First-principles data

r2SCAN+U gives NiTeO4 in P21/c (at 600 K) a lattice thermal conductivity (a) of 7.3 W/(m K), a lattice thermal conductivity (b) of 7.7 W/(m K) and a lattice thermal conductivity (c) of 11 W/(m K).

r²SCAN gives Ba2O21Se2Ta6 in C2/m, no. 12 (at 300 K) a lattice thermal conductivity (a) of 2.2 W/(m K), a lattice thermal conductivity (b) of 2.6 W/(m K) and a lattice thermal conductivity (c) of 1.6 W/(m K).

r²SCAN gives B2GdLi3O6 in P21/c, no. 14 (at 300 K) a lattice thermal conductivity of 3.2 W/(m K), an isotopically pure lattice thermal conductivity of 3.2 W/(m K), a lattice thermal conductivity in 100 nm grains of 2.3 W/(m K), a lattice thermal diffusivity of 1.3 mm²/s, an isochoric heat capacity of 2.56 MJ/(m³ K) and a heat capacity weighted anharmonic linewidth percent of frequency of 2.4.

r²SCAN predicts that corundum-type In2O3 (at 600 K) has a lattice thermal conductivity of 7.2 W/(m K), an isotopically pure lattice thermal conductivity of 7.2 W/(m K), a lattice thermal conductivity in 100 nm grains of 4.6 W/(m K), a lattice thermal diffusivity of 2.3 mm²/s, an isochoric heat capacity of 3.05 MJ/(m³ K) and a heat capacity weighted anharmonic linewidth percent of frequency of 4.1.

r2SCAN+U predicts that CoO6P2 in C2/c, no. 15 (at 300 K) has a lattice thermal conductivity (a) of 3.7 W/(m K), a lattice thermal conductivity (b) of 3.5 W/(m K) and a lattice thermal conductivity (c) of 9.0 W/(m K).

r²SCAN gives Ca2Hf7O16 in R-3, no. 148 (at 300 K) a lattice thermal conductivity of 4.6 W/(m K), an isotopically pure lattice thermal conductivity of 4.6 W/(m K), a lattice thermal conductivity in 100 nm grains of 3.2 W/(m K), a lattice thermal diffusivity of 1.7 mm²/s, an isochoric heat capacity of 2.63 MJ/(m³ K) and a heat capacity weighted anharmonic linewidth percent of frequency of 2.7.

r2SCAN+U gives FeMg30NiO32 in P4/mmm, no. 123 (at 300 K) a lattice thermal conductivity of 30 W/(m K), an isotopically pure lattice thermal conductivity of 31 W/(m K), a lattice thermal conductivity in 100 nm grains of 13 W/(m K), a lattice thermal diffusivity of 9.1 mm²/s, an isochoric heat capacity of 3.30 MJ/(m³ K) and a heat capacity weighted anharmonic linewidth percent of frequency of 0.83.

r2SCAN+rVV10 gives BaGa2Se4 in I422 (at 300 K) a lattice thermal conductivity of 2.8 W/(m K), an isotopically pure lattice thermal conductivity of 2.8 W/(m K), a lattice thermal conductivity in 100 nm grains of 2.0 W/(m K), a lattice thermal diffusivity of 2.0 mm²/s, an isochoric heat capacity of 1.38 MJ/(m³ K) and a heat capacity weighted anharmonic linewidth percent of frequency of 1.6.

r2SCAN+U gives CoMgO4Sn in Imma, no. 74 (at 600 K) a lattice thermal conductivity of 9.7 W/(m K), an isotopically pure lattice thermal conductivity of 9.8 W/(m K), a lattice thermal conductivity in 100 nm grains of 5.7 W/(m K), a lattice thermal diffusivity of 2.9 mm²/s, an isochoric heat capacity of 3.30 MJ/(m³ K) and a heat capacity weighted anharmonic linewidth percent of frequency of 2.6.

r²SCAN gives Li16N8Nb2O in R-3, no. 148 (at 600 K) a lattice thermal conductivity of 3.0 W/(m K), an isotopically pure lattice thermal conductivity of 3.0 W/(m K), a lattice thermal conductivity in 100 nm grains of 2.8 W/(m K), a lattice thermal diffusivity of 0.77 mm²/s, an isochoric heat capacity of 3.94 MJ/(m³ K) and a heat capacity weighted anharmonic linewidth percent of frequency of 7.6.

r2SCAN+rVV10 gives CeClTe in P4/nmm, no. 129 (at 600 K) a lattice thermal conductivity (a) of 2.1 W/(m K), a lattice thermal conductivity (b) of 2.1 W/(m K) and a lattice thermal conductivity (c) of 1.6 W/(m K).

r2SCAN+rVV10 gives OSr2Te in P4/nmm, no. 129 (at 600 K) a lattice thermal conductivity (a) of 2.5 W/(m K), a lattice thermal conductivity (b) of 2.5 W/(m K) and a lattice thermal conductivity (c) of 1.6 W/(m K).

r²SCAN gives CaS4Tm2 in Pnma, no. 62 (at 300 K) a lattice thermal conductivity (a) of 3.0 W/(m K), a lattice thermal conductivity (b) of 5.3 W/(m K) and a lattice thermal conductivity (c) of 2.6 W/(m K).

r2SCAN+rVV10 gives LaMg3Sb3 in R-3, no. 148 (at 300 K) a lattice thermal conductivity (a) of 3.3 W/(m K), a lattice thermal conductivity (b) of 3.3 W/(m K) and a lattice thermal conductivity (c) of 3.9 W/(m K).

r²SCAN predicts that Ba3O6RhY in R-3c, no. 167 (at 300 K) has a lattice thermal conductivity of 6.0 W/(m K), an isotopically pure lattice thermal conductivity of 6.0 W/(m K), a lattice thermal conductivity in 100 nm grains of 4.1 W/(m K), a lattice thermal diffusivity of 2.7 mm²/s, an isochoric heat capacity of 2.19 MJ/(m³ K) and a heat capacity weighted anharmonic linewidth percent of frequency of 1.7.

r2SCAN+rVV10 predicts that MnSe4Sn in P2/m, no. 10 (at 600 K) (remark: metallic, and in good metals electrons carry most of the heat; the lattice part leaves out scattering by electrons, so may be too high) has a lattice thermal conductivity of 4.2 W/(m K), an isotopically pure lattice thermal conductivity of 4.2 W/(m K), a lattice thermal conductivity in 100 nm grains of 3.0 W/(m K), a lattice thermal diffusivity of 2.5 mm²/s, an isochoric heat capacity of 1.70 MJ/(m³ K) and a heat capacity weighted anharmonic linewidth percent of frequency of 2.5.